DFT results

When Nb₈Mn in I4/mmm is calculated with PBEsol (remark: without LO-TO splitting), the highest phonon wavenumber at q = 0 (without LO–TO splitting) is 229 cm-1. We ran PBEsol on PdNb₂O₆ in C2/m (remark: without LO-TO splitting) and found that its highest phonon wavenumber at q = 0 (without LO–TO splitting) is 803 cm-1. We ran r2SCAN on BaMgSi in P6₃/mmc (remark: without LO-TO splitting) and found that its highest phonon wavenumber at q = 0 (without LO–TO splitting) is 303 cm-1. When Mg₂HgBeTe₄ in P3m1 is calculated with SevenNet-0 (machine-learned potential) (remark: without LO-TO splitting), the highest phonon wavenumber at q = 0 (without LO–TO splitting) is 425 cm-1. We ran PBEsol on Ba2PtCu in Amm2 (remark: without LO-TO splitting) and found that its highest phonon wavenumber at q = 0 (without LO–TO splitting) is 149 cm-1. We ran PBEsol on Y3Ru2Al in P4/mmm (remark: without LO-TO splitting) and found that its highest phonon wavenumber at q = 0 (without LO–TO splitting) is 244 cm-1. When W₄Ag in I4/m is calculated with PBEsol (remark: without LO-TO splitting), the highest phonon wavenumber at q = 0 (without LO–TO splitting) is 196 cm-1. When C₄H₇I₂NS₂ in Cc (+0.8% [010] uniaxial strain) is calculated with PBEsol (remark: without LO-TO splitting), the highest phonon wavenumber at q = 0 (without LO–TO splitting) is 3053 cm-1. We ran PET-MAD-S 1.6 (machine-learned potential) on Cd2Al3GaS8 in C2 (remark: without LO-TO splitting) and found that its highest phonon wavenumber at q = 0 (without LO–TO splitting) is 461 cm-1. When Co₂Pt₃Ni₂ in Cm is calculated with EAM (force field) (remark: without LO-TO splitting), the highest phonon wavenumber at q = 0 (without LO–TO splitting) is 270 cm-1. When PbSiO4 in F-43m (on the lattice of SnSiO4) is calculated with SevenNet-l3i5 (machine-learned potential) (remark: without LO-TO splitting), the highest phonon wavenumber at q = 0 (without LO–TO splitting) is 1131 cm-1. When MgCd₃Se₃Te in Pmm2 is calculated with MACE-MPA-0 (machine-learned potential) (remark: without LO-TO splitting), the highest phonon wavenumber at q = 0 (without LO–TO splitting) is 198 cm-1.